Calculated properties

Compound & System & Functional & Remark & Highest occupied eigenvalue aligned to the electrostatic vacuum potential on the atom's side [eV] & E_LUMO − E_vac (atom side) [eV] \\
\hline
Cs (single atom) / free-standing pristine 1L 1H-MoS2 & where it lands, in a periodic sheet of 81 atoms & HSE06+rVV10 on r²SCAN+rVV10 geometries & the spin state depends on the k-mesh & -3.27 & -2.99 \\
single Al atom on free-standing ML 1H-MoTe2 with one empty Te column & where it lands, in a periodic sheet of 61 atoms & HSE06+rVV10 on r²SCAN+rVV10 geometries & - & -5.14 & -4.20 \\
one Cd atom on free-standing monolayer h-BN with a four-atom hole (one N and its three neighbours) whose 6 rim atoms each carry one H & where it lands, in a periodic sheet of 74 atoms & r²SCAN+rVV10 & - & -5.92 & -1.56 \\
single In atom on unsupported 1H-phase MoS2 monolayer with one Mo atom removed & where it lands, in a periodic sheet of 80 atoms & r²SCAN+rVV10 & - & -5.51 & -5.18 \\
one Ta atom on free-standing monolayer h-BN with a four-atom hole (one B and its three neighbours) & where it lands, in a periodic sheet of 68 atoms & HSE06+rVV10 on r²SCAN+rVV10 geometries & - & -4.07 & -2.45 \\
isolated Fe atom on substrate-free 1H-WS2 single layer with a same-side S vacancy pair on nearest-neighbour sites of the upper face & where it lands from above, in a periodic sheet of 79 atoms & r²SCAN+rVV10 & - & -4.99 & -4.40 \\
one Mn atom on free-standing pristine monolayer GaS & where it lands, in a periodic sheet of 64 atoms & HSE06+rVV10 on r²SCAN+rVV10 geometries & - & -3.85 & -3.51 \\
single Ta atom on unsupported 1H-phase MoS2 monolayer with one Mo atom removed & where it lands, in a periodic sheet of 80 atoms & r²SCAN+rVV10 & - & -6.11 & -5.95 \\
isolated Cu atom on substrate-free 1H-WSe2 single layer with a same-side Se vacancy pair on nearest-neighbour sites of the upper face & where it lands from above, in a periodic sheet of 79 atoms & r²SCAN+rVV10 & - & -4.66 & -4.22 \\
one rhodium atom on an unsupported 1T-phase ZrS2 monolayer with one sulfur vacancy on the upper side & where it lands from above, in a periodic sheet of 47 atoms & HSE06+rVV10 on r²SCAN+rVV10 geometries & - & -5.77 & -5.03 \\
one tantalum atom on free-standing monolayer 1H-WSe2 with oxygen in place of one selenium of the upper face & where it lands from above, in a periodic sheet of 81 atoms & HSE06+rVV10 on r²SCAN+rVV10 geometries & - & -4.35 & -3.71 \\
single Cu atom on freestanding monolayer h-BN with a tetravacancy (one N and its three nearest neighbours missing) & where it lands, in a periodic sheet of 68 atoms & r²SCAN+rVV10 & - & -6.05 & -5.48 \\
one zinc atom on an unsupported 1T-phase ZrS2 monolayer with one sulfur vacancy on the upper side & where it lands from above, in a periodic sheet of 47 atoms & HSE06+rVV10 on r²SCAN+rVV10 geometries & the spin state depends on the k-mesh & -5.09 & -4.82 \\
single Bi atom on free-standing monolayer 1H-MoSe2 with a V_MoSe6 vacancy complex (one Mo and its six Se neighbours missing) & where it lands, in a periodic sheet of 74 atoms & r²SCAN+rVV10 & - & -5.35 & -5.15 \\
single Pd adatom on a free-standing pristine 1T-HfS2 monolayer & where it lands, in a periodic sheet of 48 atoms & r²SCAN+rVV10 & - & -6.26 & -4.90 \\
single Sn atom on unsupported 1H-phase MoS2 monolayer with one Mo atom removed & where it lands, in a periodic sheet of 80 atoms & r²SCAN+rVV10 & - & -5.47 & -5.08 \\
one silver atom on an unsupported 1T-phase HfS2 monolayer with one sulfur vacancy on the upper side & where it lands from above, in a periodic sheet of 47 atoms & r²SCAN+rVV10 & the spin state depends on the k-mesh & -4.98 & -4.86 \\
single Ru atom on freestanding 1H-WS2 monolayer with two adjacent S column vacancies (four S atoms missing) & where it lands, in a periodic sheet of 77 atoms & r²SCAN+rVV10 & - & -5.20 & -4.66 \\
one Pt atom on free-standing pristine monolayer h-BN, at 2% biaxial tension & where it lands, in a periodic sheet of 72 atoms & r²SCAN+rVV10 & - & -5.47 & -3.32 \\
W adatom on pristine freestanding monolayer h-BN & where it lands, in a periodic sheet of 72 atoms & HSE06+rVV10 on r²SCAN+rVV10 geometries & - & -4.38 & -2.28 \\
single Na atom on freestanding 1T-ZrS2 monolayer with two S vacancies at nearest sites on opposite faces & where it lands, in a periodic sheet of 46 atoms & HSE06+rVV10 on r²SCAN+rVV10 geometries & the spin state depends on the k-mesh & -5.25 & -4.88 \\
single Na atom on unsupported 1H-phase WS2 monolayer with a W vacancy and three of the S atoms bonded to it also missing, cut from the upper face & where it lands from above, in a periodic sheet of 77 atoms & HSE06+rVV10 on r²SCAN+rVV10 geometries & - & -5.10 & -4.36 \\
one Ni atom on free-standing monolayer h-BN with a single B vacancy, at 2% biaxial tension & where it lands, in a periodic sheet of 71 atoms & r²SCAN+rVV10 & - & -5.33 & -4.76 \\
single Mo adatom on a free-standing pristine 1T-HfS2 monolayer & where it lands, in a periodic sheet of 48 atoms & r²SCAN+rVV10 & - & -5.82 & -4.57 \\